DFT results

Task: estimate the TASK result for an O vacancy near the interface of SiO₂ on Si₀.₇₅Ge₀.₂₅(110) at the in-plane lattice constant of Si (at a depth of 5.5 Å in amorphous SiO₂ from interface 2, 2-fold coordinated by Si) (remark: one site in one model; shallow levels aren't counted).
Answer: thermodynamically stable charge state for all Fermi levels in the Si₀.₇₅Ge₀.₂₅ gap 0.00 e

Task: estimate the DFT-HSE06 result for a Si dangling bond (backed by one Ge, one O and one Si) with added Cl near the interface of HfO2/SiO2 on Si0.75Ge0.25(001) strained to Si (0.6 Å into the Si0.75Ge0.25 from interface 1, the upper (001) face of Si0.75Ge0.25 against SiO2) (remark: one site in one model; shallow levels aren't counted; a lower structure may be missing).
Answer: thermodynamically stable charge state for all Fermi levels in the Si₀.₇₅Ge₀.₂₅ gap 0.00 e